{"compound": "In₂O₃ in non-crystalline form", "system": "reaction In-O + HF → In-F + H-O of one molecule with one In-O bond, attack at In 5-fold coordinated by O, leaving O 3-fold coordinated by In at 100° and 141° to the reacting bond, one 2.05 Å bond chosen for low product energy", "method": "PBE0-D3(BJ) on r2SCAN+rVV10 geometries", "remark": "a learned potential made the glass", "computed gap of the cell at Γ (before the molecule comes) [eV]": 2.79}
{"compound": "hydrogenated amorphous silicon carbonitride (SiCN:H) with 39% H (modelled as Si36N22C28H54)", "system": "reaction Si-C + H2 → Si-H + H-C of one molecule with one Si-C bond, at one 1.92 Å bond picked for a low transition state, with the attacked Si bonded to 2 N and 2 C, and the leaving C to 1 H and 3 Si at angles of 93°, 102° and 146° to the bond", "method": "PBE0-D3(BJ) on r2SCAN+rVV10 geometries", "remark": "the glass is a bond-switching model", "computed gap of the cell at Γ (before the molecule comes) [eV]": 5.49, "computed gap of the cell at Γ (with the molecule beside it, before it reacts) [eV]": 5.59, "computed gap of the cell at Γ (at the transition state) [eV]": 5.41, "computed gap of the cell at Γ (in the product) [eV]": 5.45}